compound; space group; system; theory; remark; result
SrAgCu; P-6m2; (11-20) surface plane, d_slab = 8.9 Å; r2SCAN; -; N(E) within ~0.2 eV of E_F 0.434 states/eV per atom
Sc3Ru2NiSn3; P-62m; (10-10) surface, 6.4 Å film; r2SCAN; -; "mean nearest-neighbour (NN) spacing 2.643 Å; extent of the slab's atomic coordinates along the surface normal 4.884 Å; minimum interatomic distance 2.593 Å"
Ga7Al3; C2/m; (100) surface, 14.8 Å film; HSE12s; -; work function Φ 4.19 eV
SrPt3; R-3m; -; HSE03; -; N(E) within ~0.4 eV of E_F 0.477 states/eV per atom
Ca2CdAsSb; Cmc21; (100) surface, 6.6 Å film; WC; doubtful: it includes the strain energy of another functional's geometry; E_surf 0.91 J/m^2
Ag5InF8; I-4; neutral interstitial O (O_i), 28 atoms per supercell, pure elements as reference; PBEsol+D3(BJ); doubtful: it includes the strain energy of another functional's geometry; E_f 1.20 eV
BaRuRhP2; I-4m2; -; BEEF-vdW; -; N(E) within ~0.4 eV of E_F 0.399 states/eV per atom
BeZn4S5; R3m; (11-20) surface plane, d_slab = 5.6 Å; HISS; -; calculated bandgap energy 3.97 eV
ScPd; Pm-3m; -; PBEsol; -; N(E) within ~0.4 eV of E_F 0.710 states/eV per atom
LaYAgZn; F-43m; Ag-site Au (Au_Ag), substituted fraction x = 1/8; PBEsol; -; substitution energy -1.05 eV
CaC12; P6/mmm; sheet, 3 layers; r²SCAN+D3(BJ); -; N(E) within ~0.2 eV of E_F 0.182 states/eV per atom
Pt3Ti2NiAl9; R3; -; WC; doubtful: it includes the strain energy of another functional's geometry; formation enthalpy -0.54 eV per atom
Na3VBr6; C2; (100) surface plane, d_slab = 10.1 Å; r2SCAN; -; magnetic moment 0.20 μ_B/atom
YbRu2P2; I4/mmm; neutral Ru antisite on the Yb site (Ru_Yb), 25-atom simulation cell; r2SCAN; -; "average displacement of first-nearest-neighbor atoms away from the defect site 0.011 Å; maximum host-atom displacement Δr_max 0.200 Å"
W3RuIr2; P4/mmm; (101) surface, 10.7 Å film; r²SCAN+SOC; -; N(E) within ~0.2 eV of E_F 0.818 states/eV per atom
BeCdSSe; P3m1; neutral Be antisite on the Cd site (Be_Cd), 36 atoms per supercell, pure elements as reference; r2SCAN; -; E_f -0.80 eV